When CH3C(CH2)CH3 adsorbed on Rh(111) is calculated with detailed balance with unit sticking on rev-vdW-DF2 (remark: this method missed its lab check on binding energies), the log₁₀ of the desorption rate coefficient in s⁻¹ at 200 °C is 3.6, the log₁₀ of the desorption rate coefficient in s⁻¹ at 300 °C is 5.9 and the log₁₀ of the desorption rate coefficient in s⁻¹ at 400 °C is 7.6. When an In atom (neighbours O at 2.13, 2.15, 2.16, 2.18, 2.37 and 2.39 Å; nearest metal Zn at 3.19 Å; 4.53 Å from the defect) at interstitial H (charge 0; as H on metal; nearest metals Zn at 1.8 Å, In at 2.0 Å, Zn at 3.1 Å, In at 3.1 Å and Zn at 3.1 Å) in amorphous multicomponent oxide with In, Ga and Zn cations in a mole ratio of 4:2:3 is calculated with LAK on r2SCAN geometries (remark: a learned potential made the glass; the structure isn't a minimum in HSE06; the isotropic part lacks core polarization; this form is never the stable one in HSE06), the a_iso(¹¹⁵In) is -87.0 MHz, the ¹¹⁵In HFCC (smallest-magnitude principal component) is -84.0 MHz, the intermediate-magnitude principal value of the ¹¹⁵In hyperfine tensor is -88.0 MHz and the principal value of A(¹¹⁵In) with the largest magnitude is -89.0 MHz. We ran HSE06 on NaAg2 [Fd-3m] (r2SCAN structure) and found that its areal ballistic conductance for transport normal to the (001) plane is 0.551 ×10¹⁵ S/m², its areal ballistic conductance for transport normal to the (110) plane is 0.542 ×10¹⁵ S/m² and its areal ballistic conductance for transport normal to the (111) plane is 0.527 ×10¹⁵ S/m². When Cl₂ adsorbed on the clean, buckled-dimer Si(100)-p(2×2) surface (coverage 0.85 per nm², reacted: split into 2 × Cl (on Si), 1 Cl-Cl bond opened) is calculated with r2SCAN+rVV10, the net Bader charge of the original adsorbate species is -1.55 e and the VL shift upon adsorption is 0.25 eV.